Simulation summary

| Compound | Symmetry | Functional | Remark | Highest Γ-point phonon frequency [1/cm] |
|---|---|---|---|---|
| OsAsP | Pmn2$_{1}$ | r2SCAN | without LO-TO splitting | 476 |